YAgSn in P6̄2m / r2SCAN / calculated density 7.40 g/cc / energy relative to the most stable decomposition products 19 meV per atom / cohesive energy 4.06 eV per atom / density of states at the Fermi level 0.14 per eV per atom
Ti4CoBi2 in I4/mcm / r2SCAN / calculated density 8.18 g/cc / energy relative to the most stable decomposition products -31 meV per atom / cohesive energy 4.33 eV per atom / density of states at the Fermi level 0.53 per eV per atom
HfTiRe in Imma / r2SCAN / calculated density 12.98 g/cc / energy relative to the most stable decomposition products -27 meV per atom / density of states at the Fermi level 1.04 per eV per atom
CdAlBiTe in R3m / r2SCAN+rVV10 / calculated density 5.98 g/cc / energy relative to the most stable decomposition products 12 meV per atom / cohesive energy 2.78 eV per atom